crystal; method; remark; Ev(film) - Ev(substrate) [eV]; Ec(film) - Ec(substrate) [eV]
AlInAs₂(100) [P4̄m2] [zincblende (110)]/ZnSnP₂(110) [I4̄2d] stack; r2SCAN+rVV10 with dielectric-dependent hybrid r2SCAN band edges; not checked against measurements; 0.17; -0.02
C2/m SrBi2O4(100) on F-43m BeS(110); r2SCAN+rVV10 with HSE06 band edges; -; -0.64; -1.18